| crystal | space group | method | result |
|---|---|---|---|
| monoclinic TaPbO₄ | P2/c | r2SCAN+rVV10 | V/N 13 Å³ per atom |
| Li3LuI6 | P-31m | r2SCAN+rVV10 | net magnetic moment μ 0.0 μ_B/atom |